Calculated properties

harmonic transition-state theory on r2SCAN+rVV10//rev-vdW-DF2 predicts that the dissociation of adsorbed CH$_{3}$CH$_{2}$C into adsorbed CH$_{3}$CHC and H on Pt(111) (remark: the same calculation in rev-vdW-DF2 missed its lab check on barriers) has a log10 of the rate constant of the forward reaction in s⁻¹ at 200 °C of 4.8, a log10 of the rate constant of the forward reaction in s⁻¹ at 300 °C of 6.2, a log10 of the rate constant of the forward reaction in s⁻¹ at 400 °C of 7.2 and a log10 of the backward rate constant in site⁻¹ s⁻¹ at 300 °C and unit coverages of 5.6.

r2SCAN + Boltzmann transport with a constant mean free path predicts that K$_{3}$Au$_{5}$Pb in Imma, No. 74 (geometry optimized at the r²SCAN level, axis convention a < c < b) (remark: this method missed its lab check; so anisotropic that a polycrystal's value can lie far from the mean) has an apparent carrier conc. n$_{Hall}$ at 295 K (from magnitude of avg. R$_{H}$) of 0.226 ×10²² cm⁻³ and a 295 K Hall mobility per nm of MFP of 6.22 cm²/(V s).

PBEsol ΔSCF on r2SCAN+rVV10 geometries gives a C atom (bonded to 3 H and N; C-N 1.46 Å) of intact adsorbed HfCp(NMe2)3 on bare (100)-oriented silicon surface with asymmetric dimers in a primitive (2×2) pattern (adsorbed at an areal density of 0.85/nm²) (remark: its lab check passed, but had no case like this; partly dissociated, with a bond stretched by over 18%) a binding energy E$_{b}$ of the carbon 1s level with respect to the vacuum level of the surface without adsorbates (calibrated to one measured line) of 290.53 eV.

r2SCAN+rVV10 predicts that Sc-doped polar orthorhombic Hf$_{0.5}$Zr$_{0.5}$O$_{2}$ (Pca2₁) with Sc on 6.25% of cation sites and charge-compensating vacancies on 1.56% of O sites (unstressed, one Hf$_{15}$Zr$_{15}$Sc$_{2}$O$_{63}$ SQS, uniform polarization inversion, polar → tetragonal → reversed polar) (remark: this method missed its lab check; real films switch at far lower fields) has an intrinsic coercive field from max. dE/dP along the path, forward switching of 11.7 MV/cm and a theoretical intrinsic coercivity from the steepest slope of the polarization-reversal path, backward of 11.2 MV/cm.

r2SCAN meta-GGA predicts that the fcc Cu(111) / D019 Al3Y(0001) junction (lower crystal first, 19:3 ratio of surface cells, max. strain 0.5%, 7° between close-packed directions of adjacent crystals) (remark: an idealized interface) has a vertical spacing between the top Cu plane and the bottom Al$_{3}$Y plane of 2.21 Å, a shortest Cu-Al distance between the lower Cu and the upper Al$_{3}$Y of 2.42 Å and a shortest Cu-Y distance between the lower Cu and the upper Al$_{3}$Y of 2.71 Å.

r2SCAN-D4//ωB97X-D3(BJ) predicts that the gas-phase DEA reaction MoF(NH$_{2}$) + e⁻ → Mo(NH$_{2}$) + F⁻ (remark: not checked against measurements; a structure keeps a stray imaginary mode) has a reaction threshold energy from thermochemistry at 0 K of 2.31 eV.

PBEsol (partly with r2SCAN force constants) + T-matrix and Boltzmann transport predicts that In on Si's site in zinc-blende GeSi in F-43m (ordered model, charge -1, no free-carrier scattering, 1e20 defects/cm³) (remark: the same calculation in r2SCAN missed its lab check on dopants that give free carriers; the real, disordered material conducts heat much less well) has a 200 K lattice thermal conductivity of 62.3 W m-1 K-1, a 400 K lattice thermal conductivity of 35.3 W m-1 K-1 and a 600 K lattice thermal conductivity of 25.6 W m-1 K-1.

ωB97M-V//ωB97X-D3(BJ) predicts that gaseous Zr(NH2)(NMe2)2⁺ (cation of: amidobis(dimethylamido)zirconium) has a ground-state 2S + 1 value of 1.

HSE06 on r2SCAN geometries gives an O atom (bonded to 1 In, 1 Ga and 2 Zn at 1.89 to 2.30 Å) in InGaZnO$_{4}$ with an amorphous structure (pristine, quenched model 3) (remark: such values missed their lab check; a learned potential made the glass) a C_Q(¹⁷O) of 3.24 MHz.

HSE06 (partly with r2SCAN force constants) + T-matrix and Boltzmann transport predicts that substitutional fluorine on the arsenic site (FAs) in cubic BAs (1E20 defects/cm3, defect charge -1 e, 1 unpaired e⁻, F relaxed away from the ideal site, free-carrier scattering not included) (remark: the same calculation in r2SCAN missed its lab check on dopants that give free carriers; leaves out scattering by the defect's spin or reorientation) has an average defect scattering rate of 1.5 THz phonons from mass contrast alone of 0.11 ns⁻¹, an average defect scattering rate of 2 THz phonons from mass contrast alone of 0.35 ns⁻¹, an average defect scattering rate of 3 THz phonons from mass contrast alone of 1.7 ns⁻¹, an average defect scattering rate of 4 THz phonons from mass contrast alone of 5.8 ns⁻¹, an average defect scattering rate of 6 THz phonons from mass contrast alone of 35 ns⁻¹ and an average defect scattering rate of 8 THz phonons from mass contrast alone of 62 ns⁻¹.

BEEF-vdW on rescaled rev-vdW-DF2 geometries predicts that O in place of one N atom in the top plane of the TiN(100) surface (remark: the same calculation in rev-vdW-DF2 missed its lab check on pure metals) has a substitution energy (O taken from gaseous H2O minus H2, N returned to gaseous NH3 minus 3/2 H2) of -0.66 eV.

RPBE gives the Si vacancy on Si-terminated C49 TiSi2(021) (ideal cut) (remark: not checked against measurements; another, rearranged cut of this plane is lower; this ideal face wouldn't be stable in equilibrium) an effective formation energy, measured from the perfectly stoichiometric bulk crystal at 300 °C of 0.30 eV.

r2SCAN+rVV10 gives Mg-doped polar orthorhombic ZrO$_{2}$ (Pca2₁) with Mg on 3.12% of cation sites and charge-compensating vacancies on 1.56% of O sites ((001)-oriented film at -3% biaxial strain, single Zr$_{31}$MgO$_{63}$ special quasirandom structure) an average Z*$_{Born}$(Mg) of 2.27 e, an average Z*$_{Born}$(Zr) of 5.35 e and an average Z*$_{Born}$(O) of -2.67 e.

r2SCAN-D4//PBE0-D3(BJ) gives the gas-phase reaction SiMe2(OMe)2 + NH3 → SiMe(NH2)(OMe)2 + CH4 (remark: not checked against measurements; the barrier from the reactants' complex may be much higher) a one-step activation enthalpy at 298 K relative to the separated reactants of 188.0 kJ/mol.

rev-vdW-DF2 gives AlH$_{2}$(hfac) adsorbed on the Cu(111) surface (hfac: hexafluoroacetylacetonate) (remark: a bond is so stretched that an adsorbate may be little more than its pieces) a ZPE change on adsorption of -0.05 eV, a net Bader charge of the adsorbate of 0.07 e, a work function change upon adsorption at one adsorbate per 1.41 nm² of -0.16 eV and a highest adsorbate normal-mode frequency (harmonic approximation) of 3156 cm-1.

B3LYP-D4/C-PCM gives the aqueous cleavage of the Ta-N bond of TaO(OH)2-NHTaO(OH)2 (a cluster model of the oxidised surface of a nitride of Ta) by HO2⁻ (keeping its O-O bond) (3 further explicit waters, etchant at 1 mol/L, a path on which the metal first binds the new group) (remark: this method missed its lab check; a lower path may exist; the metal has fewer neighbors than in many solids, so may react far more easily than its film; the metal may hold too few waters; ωB97M-V's barriers on metals are below measured ones; forms with a further bridge, which can be much lower, were left out) a free energy rise between the two structures that determine the ωB97M-V barrier (25 °C) of 52.4 kJ/mol.